Task: estimate the transition-state theory on ωB97M-V//r2SCAN+rVV10 result for the reaction O-H* + CoCp(CO)2 → O-Co(CO)2* + CpH (CoCp(CO)2 = dicarbonyl(cyclopentadienyl)cobalt) on amorphous SiO2 with 4.1 OH per nm² (1.45 nm² cell, gas at 10 Pa) (remark: not checked against measurements; one patch of a glass that a learned potential made; other bonds change too; the slab has a lower form).
Answer: Ea,des of the gaseous product at 250 °C (Arrhenius) 0.57 eV and base-10 logarithm of the product desorption rate constant in s⁻¹ at 250 °C 10.7